Calculated properties

Task: estimate the transition-state theory on r2SCAN+rVV10 (no better than guessing on published processes) result for the initial uptake of HfCl4 after the inhibitor pivalic acid (100 Pa; a layer with a one-molecule gap in each cell wherever it stays) on Cu(111) (clean) vs. a-SiO2 (4.1 OH nm⁻²) (precursor partial pressure 10 Pa) (remark: this method missed its lab check on sticking probabilities; first steps on ideal surfaces, not a film's selectivity; one patch of a glass that a learned potential made; the slab has a lower form; this approach missed its lab check on selectivity; uptake on Cu(111) is rough; uptake on SiO2 may be too low).
Answer: orders of magnitude by which uptake on Cu(111) is faster than on SiO2 at 150 °C 0.0 and orders of magnitude by which uptake on Cu(111) is faster than on SiO2 at 250 °C 0.0